| formula | symmetry | functional | result |
|---|---|---|---|
| TeAsBr | P63mc | MACE-MPA-0+D3(BJ) (machine-learned potential) | elastic tensor component C44 7.20 GPa; ν_VRH 0.264 |
| NaAlGeO4 | I-4 | SevenNet-l3i5 (machine-learned potential) | elastic tensor component C44 36.18 GPa; ν_VRH 0.265; aggregate compressional wave velocity VP 5.356 km s⁻¹; isotropic aggregate VS 3.030 km s⁻¹; elastic Debye temperature θD 411.1 K |